First-principles data

PdIn (space group Pm-3m), (001)-plane biaxial strain: +1% by GGA-PBE => density of states within about 0.2 eV of the Fermi level 0.390 states/eV per atom, energy relative to the unstrained cell 0.596 meV/atom, mean in-plane stress, positive in tension 0.872 GPa
NaAg4Bi2 (space group R-3m) by SCAN => density of states within about 0.2 eV of the Fermi level 0.283 states/eV per atom
TaMoCSi (space group R3m), +1.6% biaxial strain in the (0001) plane by WC => density of states within about 0.2 eV of the Fermi level 0.799 states/eV per atom, mean Fermi velocity 3.654 10⁵ m/s
NiCuAl2 (space group Imm2), under uniaxial strain of +1% in the [001] direction by MS2 => density of states within about 0.2 eV of the Fermi level 0.383 states/eV per atom, mean Fermi velocity 6.599 10⁵ m/s
Si2CGe (space group Cm) by r²SCAN => density of states within about 0.2 eV of the Fermi level 0.360 states/eV per atom
Cu2CdPbO4 (space group P4mm) by rev-vdW-DF2 => density of states within about 0.2 eV of the Fermi level 0.285 states/eV per atom, spin polarisation near the Fermi level -5.67 %
Ti4NbN5 (space group R-3m) by rev-vdW-DF2 => density of states within about 0.2 eV of the Fermi level 0.409 states/eV per atom
Nb4VC2N3 (space group Cm), (001)-plane biaxial strain: -3%, cell clamped out of plane by GGA-PBEsol => density of states within about 0.2 eV of the Fermi level 0.443 states/eV per atom, energy relative to the unstrained cell 48.33 meV/atom, mean in-plane stress, positive in tension -26.86 GPa